DFT results

compound  space group  system  method  surface energy σ [J m⁻²]
ordered ZnSe0.4Te0.6(11-20) surface  R3m  t_film = 4.2 Å  PET-MAD-S 1.6+D3(BJ) (machine-learned potential)  0.41